Relaxed structures from a DFT study of perovskite SrHfO3 with 1 La for Sr and 1 K for Sr in 8 formula units; lowest arrangement found, stress-free

They can include metastable forms, forms that only their symmetry keeps from distorting, and reference structures, such as a clean host or a free molecule. Many lattices were held, and may come from another functional. Learned potentials proposed many of the starting structures, and made any amorphous part.

A crystal, started in the perovskite structure (Hf8KLaSr6O24), loosely relaxed in PBEsol with the lattice free:
{"group": "Pm", "cell": {"a": 8.139, "b": 8.137, "c": 8.161, "beta": 90.35}, "sites": [["Hf", "2c", 0.2511, 0.2491, 0.2416], ["Hf", "2c", 0.2526, 0.2488, 0.7409], ["Hf", "2c", 0.7528, 0.2496, 0.7415], ["Hf", "2c", 0.7545, 0.2493, 0.2416], ["K", "1a", 0.9958, 0, 0.002], ["La", "1b", 0.5182, 0.5, 0.981], ["O", "1a", 0.227, 0, 0.6961], ["O", "1a", 0.3022, 0, 0.2673], ["O", "1a", 0.7117, 0, 0.2111], ["O", "1a", 0.7868, 0, 0.7548], ["O", "1b", 0.2079, 0.5, 0.2165], ["O", "1b", 0.2917, 0.5, 0.7846], ["O", "1b", 0.6964, 0.5, 0.7216], ["O", "1b", 0.7811, 0.5, 0.2841], ["O", "2c", 0.0022, 0.2931, 0.7113], ["O", "2c", 0.0024, 0.2182, 0.2833], ["O", "2c", 0.23, 0.2266, 0.992], ["O", "2c", 0.289, 0.2866, 0.4921], ["O", "2c", 0.5025, 0.214, 0.7801], ["O", "2c", 0.5025, 0.2991, 0.205], ["O", "2c", 0.7147, 0.222, 0.4919], ["O", "2c", 0.7729, 0.299, 0.9922], ["Sr", "1a", 0.484, 0, 0.0028], ["Sr", "1a", 0.4965, 0, 0.5086], ["Sr", "1a", 0.9856, 0, 0.5022], ["Sr", "1b", 0.015, 0.5, 0.9755], ["Sr", "1b", 0.0202, 0.5, 0.4761], ["Sr", "1b", 0.5147, 0.5, 0.4729]]}

A crystal, started in the perovskite structure (Hf8KLaSr6O24), relaxed in PBEsol with the lattice free:
{"group": "Pm", "cell": {"a": 8.139, "b": 8.137, "c": 8.161, "beta": 90.41}, "sites": [["Hf", "2c", 0.2504, 0.251, 0.747], ["Hf", "2c", 0.2533, 0.2508, 0.2469], ["Hf", "2c", 0.7488, 0.2512, 0.2486], ["Hf", "2c", 0.752, 0.2505, 0.7449], ["K", "1b", 0.5083, 0.5, 0.488], ["La", "1a", 0.9863, 0, 0.0193], ["O", "1a", 0.221, 0, 0.7121], ["O", "1a", 0.2982, 0, 0.2704], ["O", "1a", 0.7287, 0, 0.1965], ["O", "1a", 0.8059, 0, 0.7813], ["O", "1b", 0.2052, 0.5, 0.2192], ["O", "1b", 0.2769, 0.5, 0.798], ["O", "1b", 0.718, 0.5, 0.7365], ["O", "1b", 0.7922, 0.5, 0.2766], ["O", "2c", 0.0013, 0.2008, 0.2685], ["O", "2c", 0.0014, 0.2899, 0.7121], ["O", "2c", 0.2084, 0.2059, 0.9962], ["O", "2c", 0.2714, 0.275, 0.4959], ["O", "2c", 0.5014, 0.2801, 0.2003], ["O", "2c", 0.5018, 0.2114, 0.7782], ["O", "2c", 0.7252, 0.2043, 0.4957], ["O", "2c", 0.792, 0.2746, 0.9962], ["Sr", "1a", 0.4845, 0, 0.0084], ["Sr", "1a", 0.4862, 0, 0.5157], ["Sr", "1a", 0.9901, 0, 0.5064], ["Sr", "1b", 0.0058, 0.5, 0.9803], ["Sr", "1b", 0.0208, 0.5, 0.4868], ["Sr", "1b", 0.5207, 0.5, 0.9837]]}

A crystal, started in the perovskite structure (Hf8KLaSr6O24), relaxed in r2SCAN+rVV10 with the lattice free:
{"group": "Pm", "cell": {"a": 8.146, "b": 8.146, "c": 8.168, "beta": 90.25}, "sites": [["Hf", "2c", 0.2509, 0.2512, 0.7467], ["Hf", "2c", 0.2534, 0.2511, 0.2472], ["Hf", "2c", 0.749, 0.2512, 0.2485], ["Hf", "2c", 0.7517, 0.2508, 0.7445], ["K", "1b", 0.5076, 0.5, 0.4882], ["La", "1a", 0.9886, 0, 0.0161], ["O", "1a", 0.2205, 0, 0.7161], ["O", "1a", 0.2953, 0, 0.2692], ["O", "1a", 0.729, 0, 0.199], ["O", "1a", 0.8026, 0, 0.7807], ["O", "1b", 0.2074, 0.5, 0.2201], ["O", "1b", 0.2764, 0.5, 0.7951], ["O", "1b", 0.7198, 0.5, 0.7347], ["O", "1b", 0.7912, 0.5, 0.275], ["O", "2c", 0.0013, 0.2034, 0.2677], ["O", "2c", 0.0015, 0.2876, 0.7139], ["O", "2c", 0.2102, 0.2088, 0.9964], ["O", "2c", 0.2708, 0.2729, 0.4961], ["O", "2c", 0.5015, 0.2792, 0.2026], ["O", "2c", 0.5017, 0.2126, 0.7773], ["O", "2c", 0.7263, 0.2062, 0.4957], ["O", "2c", 0.7895, 0.2744, 0.996], ["Sr", "1a", 0.4867, 0, 0.0073], ["Sr", "1a", 0.4876, 0, 0.5131], ["Sr", "1a", 0.9921, 0, 0.5056], ["Sr", "1b", 0.0056, 0.5, 0.9821], ["Sr", "1b", 0.0181, 0.5, 0.488], ["Sr", "1b", 0.5195, 0.5, 0.9848]]}

A crystal, started in the perovskite structure (Hf8KLaSr6O24), relaxed in LDA with the lattice free:
{"group": "Pm", "cell": {"a": 8.07, "b": 8.068, "c": 8.093, "beta": 90.44}, "sites": [["Hf", "2c", 0.2506, 0.2513, 0.7472], ["Hf", "2c", 0.2534, 0.2511, 0.2471], ["Hf", "2c", 0.7487, 0.2511, 0.2487], ["Hf", "2c", 0.7518, 0.2505, 0.7445], ["K", "1b", 0.5093, 0.5, 0.4863], ["La", "1a", 0.9862, 0, 0.0193], ["O", "1a", 0.2199, 0, 0.7115], ["O", "1a", 0.2994, 0, 0.2713], ["O", "1a", 0.728, 0, 0.1947], ["O", "1a", 0.8073, 0, 0.7808], ["O", "1b", 0.2032, 0.5, 0.2189], ["O", "1b", 0.2777, 0.5, 0.8005], ["O", "1b", 0.7158, 0.5, 0.7349], ["O", "1b", 0.7926, 0.5, 0.278], ["O", "2c", 0.0013, 0.2001, 0.2701], ["O", "2c", 0.0014, 0.2914, 0.7107], ["O", "2c", 0.2076, 0.2053, 0.9964], ["O", "2c", 0.2735, 0.2768, 0.4963], ["O", "2c", 0.5014, 0.2812, 0.1985], ["O", "2c", 0.5017, 0.2098, 0.7796], ["O", "2c", 0.7236, 0.2025, 0.4956], ["O", "2c", 0.7933, 0.2757, 0.996], ["Sr", "1a", 0.4831, 0, 0.0092], ["Sr", "1a", 0.4852, 0, 0.5173], ["Sr", "1a", 0.9887, 0, 0.5072], ["Sr", "1b", 0.0066, 0.5, 0.9794], ["Sr", "1b", 0.0219, 0.5, 0.4857], ["Sr", "1b", 0.5224, 0.5, 0.9831]]}
